crystal & symmetry & case & functional & remark & result \\
\hline
K1 N1 O2 Zr2 & P-3m1, No. 164 & - & PBEsol & - & E_form -2.4 eV atom⁻¹ \\
LiSc8(NH)(NH2)3F20 & P1 & - & r2SCAN & - & volume 12 Å^3/atom \\
Cu2 Ge1 Ni2 Zn3 & Pn-3m, No. 224 & - & HSE06 & - & magnetic moment per atom 0.0 Bohr magnetons per atom \\
ThRh2Ge2 & I4/mmm & - & HSE06 & - & calculated band gap 0.0 eV \\
Cr3Si-type V3Ni & - & (110) slab & r2SCAN & - & E_surf 3.0 J/m² \\
B4 Ba1 La5 N5 Ni4 O1 & P4/mmm, No. 123 & - & r2SCAN+rVV10 & - & E_form -1.3 eV atom⁻¹ \\
In1 Ni6 W1 & P-3m1, No. 164 & - & r2SCAN & - & G 81 GPa; Young's modulus 216 GPa \\
B2 N2 O3 Sn1 Ti1 & P312, No. 149 & neutral N vacancy defect (Vac_{N}), N-rich regime & r2SCAN & - & formation enthalpy 8.1 eV \\
F36 K1 Na11 Rh6 & P1, No. 1 & - & r2SCAN & the magnetic order is undecided & magnetic moment per atom 0.0 Bohr magnetons per atom \\
Dy4Zn3Al3As9 & P-3m1 & - & r2SCAN & - & bulk elastic modulus 64 GPa \\
Ag1 Cu1 S4 Si1 Zn1 & Pc, No. 7 & - & HSE06 & - & calculated band gap 3.0 eV \\
Al1 Ca1 Y1 & P6_3/mmc, No. 194 & (320) slab & r2SCAN & - & E_vac − EF 3.1 eV \\